gaseous Zn(NEtMe) (name: (ethylmethylamido)zinc) was studied in ωB97M-V without VV10//ωB97X-D3(BJ) (remark: not checked against measurements), where its orientationally averaged static electronic polarizability equals 12.6 Å^3.
Within ωB97M-V without VV10//ωB97X-D3(BJ), gaseous SiH(NMe2)3 (name: tris(dimethylamino)silane (3DMAS)) (remark: not checked against measurements) is found to have an orientationally averaged static electronic polarizability of 19.0 Å^3.
Within ωB97M-V without VV10//ωB97X-D3(BJ), gaseous InH2(AsH3) (name: (arsine)dihydridoindium) (remark: not checked against measurements) is found to have an orientationally averaged static electronic polarizability of 13.5 Å^3.
gaseous Zr(OEt) (name: ethoxozirconium) was studied in ωB97M-V without VV10//ωB97X-D3(BJ) (remark: not checked against measurements), where its orientationally averaged static electronic polarizability equals 21.9 Å^3.
gaseous B(OMe)2 (name: dimethoxoboron) was studied in ωB97M-V without VV10//ωB97X-D3(BJ) (remark: not checked against measurements), where its orientationally averaged static electronic polarizability equals 8.12 Å^3.
gaseous GaMe(OH)2 (name: dihydroxo(methyl)gallium) was studied in ωB97M-V without VV10//ωB97X-D3(BJ) (remark: not checked against measurements), where its orientationally averaged static electronic polarizability equals 7.25 Å^3.
Within ωB97M-V without VV10//ωB97X-D3(BJ), gaseous GaCl2(NH3) (name: amminedichlorogallium) (remark: not checked against measurements) is found to have an orientationally averaged static electronic polarizability of 11.3 Å^3.
Within ωB97M-V without VV10//ωB97X-D3(BJ), gaseous RuCl3Br (name: bromotrichlororuthenium) (remark: not checked against measurements; a ground state's spin is unsure) is found to have an orientationally averaged static electronic polarizability of 16.8 Å^3.